Q: What does MS1 give for La4FeOsRh2Si8 (Cm)?
A: The density of states within about 0.4 eV of the Fermi level is 0.367 states/eV per atom.

Task: estimate the HSE result for Pt(Cu) in Al4CuRh3La2 (P-4m2, no. 115) (substitution level 1/4).
Answer: density of states within about 0.4 eV of the Fermi level 0.578 states/eV per atom

Task: estimate the HSE12 result for P substituting for N (site 1 of 6) in Hf3Zr2TaN6 (P3m1) (16.7% P).
Answer: density of states within about 0.4 eV of the Fermi level 0.210 states/eV per atom

Task: estimate the r²SCAN result for neutral Sn(Mn) in Sn2Mn2Ba (I4/mmm, no. 139) (cell size N_atoms = 25).
Answer: density of states within about 0.4 eV of the Fermi level 0.410 states/eV per atom, spin polarisation near the Fermi level -3.00 %, net spin moment of the cell 4.522 μB and largest spin moment on one atom 4.261 μB

Task: estimate the HLE17 result for Hf(Ti) in 1T-TiSe2 (with 25% hafnium).
Answer: density of states within about 0.4 eV of the Fermi level 0.302 states/eV per atom

Q: What does r2SCAN+SOC give for neutral V(Te) (site 4 of 4) in GaIn5Te4Se2 (P3m1, no. 156) (cell size N_atoms = 36)?
A: The density of states within about 0.4 eV of the Fermi level is 0.338 states/eV per atom.

Task: estimate the HISS result for As substituting for Sn in NiAuSnSb (P3m1) (1 in 9).
Answer: density of states within about 0.4 eV of the Fermi level 0.289 states/eV per atom

Q: What does HSE give for SnHf2Sb3 (P-4m2, no. 115)?
A: The density of states within about 0.4 eV of the Fermi level is 0.297 states/eV per atom.

Q: What does r²SCAN give for Nb(Ta) in Ir2TaTi (P4/mmm, no. 123) (substitution level 1/8)?
A: The density of states within about 0.4 eV of the Fermi level is 0.505 states/eV per atom.

Task: estimate the SG4 result for Se(Mo) in MoP2 (Cmc2_1, no. 36) (substitution level 1/12).
Answer: density of states within about 0.4 eV of the Fermi level 0.203 states/eV per atom

Q: What does HSE12s give for neutral H(i) in Ir7Fe (Fm-3m, no. 225) (cell size N_atoms = 32)?
A: The density of states within about 0.4 eV of the Fermi level is 0.547 states/eV per atom, the net spin moment of the cell is 0.005 μB and the largest spin moment on one atom is 3.940 μB.

Task: estimate the HSE06+D3(BJ) result for neutral Se(i) in Pt2SSe2Te (Pm, no. 6) (cell size N_atoms = 24).
Answer: density of states within about 0.4 eV of the Fermi level 0.161 states/eV per atom